First-principles data

reaction Ti(CH3CH(CH3)O)N* + H* → TiN* + CH3CH(CH3)OH* on N/Ti-terminated TiN(100) by rev-vdW-DF2 (remark: the saddle is only one stage's, and another may be higher; DFT didn't follow the whole path) → d<sub>TS</sub>(Ti-O), breaking bond 3.58 angstrom, d(O–H) at the transition state for the incipient bond 0.97 angstrom, rigid-slab imaginary frequency at the first-order saddle point, given as a positive number 85 cm-1, net charge on the adsorbate at the saddle point (Bader partitioning) -0.19 e, change in forward activation energy on including zero-point energy 0.13 eV
the reaction Ti(CH3CH(CH3)O)4* → Ti(CH3CH(CH3)O)3* + CH3CH(CH3)O* on Si-terminated C49-TiSi2(021) (axes a < c < b) by rev-vdW-DF2 → d<sub>TS</sub>(Ti-O), breaking bond 2.93 angstrom, rigid-slab imaginary frequency at the first-order saddle point, given as a positive number 104 cm-1, net charge on the adsorbate at the saddle point (Bader partitioning) -0.83 e, change in forward activation energy on including zero-point energy -0.02 eV